At the PBE0 level, tetragonal TiHfO₄ (P-4m2) shows a calculated smallest direct gap of 4.613 eV.
According to PBEsol, cubic Hf₄Zn₃SnO₁₂ (Im-3) has a density ρ of 8.616 g/cm^3, an average nearest-neighbour interatomic distance of 2.079 angstrom, a cell parameter a of 7.778 angstrom and an avg. NN distance at the Hf site (6 neighbors) of 2.074 angstrom.
According to PET-OMat-S (machine-learned potential), tetragonal Bi₄Mn₂CaSr (P4mm) (+2.4% strain applied along the [100] axis) (remark: not the ground state) has an E(ε) − E(0) of 2.752 meV per atom and a uniaxial stress (tension positive) of 1.259 GPa.
According to PET-OMat-S (machine-learned potential), monoclinic CuAgCo₂ (P2/m) has a G_Hill of 55.45 GPa, an E_Hill of 147.7 GPa, an isotropic Poisson ratio (VRH) of 0.331, a polycrystalline longitudinal elastic wave velocity vl of 4.865 km/s, a shear sound speed (polycrystalline) of 2.443 km/s and a Debye temperature from elastic constants of 347.6 K.
At the LDA level, SnGe3 (P3m1) (-0.5% uniaxial strain along [0001]) shows an average lateral strain of 0.115 %.
At the PBE level, trigonal AlGaN₂ (P3m1) shows a calculated bandgap energy of 2.4 eV.
At the LDA level, hexagonal close-packed Y (-1.5% strain applied along the [11-20] axis) shows a lowest Γ-point phonon frequency excluding acoustic modes (imaginary reported as negative) of 83.86 cm-1.
According to vdW-DF2, monoclinic FeCrBr₄ (Cm) has a magnetization M of 1.3 Bohr magnetons per atom.
According to PET-MAD-S 1.6 (machine-learned potential), AsRuO3 (R3m) (-0.8% biaxial strain in the (0001) plane) has a volume per atom of 13 A^3/atom.
According to rSCAN, AgInFe4O8 (F-43m) (remark: not the ground state; doubtful) has a maximum atom-resolved spin moment of 4.113 Bohr magnetons.
At the r2SCAN level, tetragonal SnHfSr₂O₆ (P4/mmm) (under an applied pressure of 5 GPa) shows a calculated bandgap energy of 3.9 eV.
At the r2SCAN level, hexagonal TiGe (P6₃/mmc) shows a density of states N(E) averaged over approximately EF ± 0.2 eV of 0.273 states/eV per atom.